Computed values

Crystal, Symmetry, Case, Theory, Remark, Result
trigonal In2AlAs3 (indium aluminum arsenide), P-3m1, "neutral Al on the As site (next to 6 In), 24 atoms per supercell", GGA-PBEsol, -, "avg. 1NN radial relaxation around the defect (+ outward, − inward) 0.078 Å; max. displacement of host atoms 0.108 Å"
cubic K2TaSnO6 (potassium tantalum tin oxide), Fm-3m, "neutral Sn on the K site, 30 atoms per supercell", r²SCAN, -, "avg. 1NN radial relaxation around the defect (+ outward, − inward) -0.102 Å; max. displacement of host atoms 0.704 Å"
monoclinic HgZn2SeTe2, Pm, "neutral vacancy on the Zn sublattice (site 1 of 4), 24 atoms per supercell", r²SCAN, -, "avg. 1NN radial relaxation around the defect (+ outward, − inward) -0.086 Å; max. displacement of host atoms 0.279 Å"
cubic intermetallic NbCr, Pm-3m, "neutral Cr on the Nb site, 32 atoms per supercell", r²SCAN, -, "avg. 1NN radial relaxation around the defect (+ outward, − inward) -0.062 Å; max. displacement of host atoms 0.062 Å"
monoclinic ZrBr2I2, C2/c, "neutral vacancy on the Zr sublattice, 30 atoms per supercell", rVV10, doubtful: the result may have an error that comes from the set-up or the analysis, "avg. 1NN radial relaxation around the defect (+ outward, − inward) -0.844 Å"
ScCo4Al8, I4/mmm, "neutral Sc-on-Co antisite, 26-atom cell", r²SCAN, -, "avg. 1NN radial relaxation around the defect (+ outward, − inward) 0.120 Å; max. displacement of host atoms 0.203 Å"
Al4AsSb3, I-42m, "neutral As-on-Al antisite (site 2 of 2), 32-atom cell", r²SCAN, -, "avg. 1NN radial relaxation around the defect (+ outward, − inward) 0.126 Å; max. displacement of host atoms 0.275 Å"
Sc3InN4, Cmmm, "neutral N vacancy (site 1 of 4), 32-atom cell", r²SCAN, -, "avg. 1NN radial relaxation around the defect (+ outward, − inward) 0.052 Å; max. displacement of host atoms 0.142 Å"
monoclinic CuCdAlS3 (copper cadmium aluminum sulfide), Cm, "neutral vacancy on the S sublattice (next to 1 Al, 2 Cd and 1 Cu), 36 atoms per supercell", r²SCAN, -, "avg. 1NN radial relaxation around the defect (+ outward, − inward) -0.209 Å; max. displacement of host atoms 0.604 Å"
tetragonal intermetallic Sr2Pt4Zn3In, P-4m2, "neutral In on the Sr site, 30 atoms per supercell", r²SCAN, -, "avg. 1NN radial relaxation around the defect (+ outward, − inward) -0.030 Å; max. displacement of host atoms 0.123 Å"
rhombohedral ZrNb3C3 (zirconium niobium carbide), R3m, "neutral vacancy on the Nb sublattice (site 3 of 3), 28 atoms per supercell", r²SCAN, -, "avg. 1NN radial relaxation around the defect (+ outward, − inward) 0.063 Å; max. displacement of host atoms 0.136 Å"
orthorhombic Ta2Si (tantalum silicide), Pnma, "neutral vacancy on the Si sublattice, 24 atoms per supercell", r²SCAN, -, "avg. 1NN radial relaxation around the defect (+ outward, − inward) -0.017 Å; max. displacement of host atoms 0.161 Å"
trigonal Si5C, P-3m1, "neutral vacancy on the Si sublattice (site 2 of 5), 36 atoms per supercell", r²SCAN, -, "avg. 1NN radial relaxation around the defect (+ outward, − inward) -0.319 Å; max. displacement of host atoms 0.337 Å"
SrAg4In8, C2/m, "neutral Ag-on-In antisite (10-fold site), 26-atom cell", r²SCAN, -, "avg. 1NN radial relaxation around the defect (+ outward, − inward) -0.070 Å; max. displacement of host atoms 0.149 Å"
monoclinic CuCrGeS4, C2/m, "neutral S on the Ge site, 28 atoms per supercell", r²SCAN, -, "avg. 1NN radial relaxation around the defect (+ outward, − inward) 0.013 Å; max. displacement of host atoms 0.021 Å"
monoclinic Ga7P4As2Sb, Cm, "neutral vacancy on the Ga sublattice (site 2 of 7), 42 atoms per supercell", r²SCAN, -, "avg. 1NN radial relaxation around the defect (+ outward, − inward) -0.053 Å; max. displacement of host atoms 0.371 Å"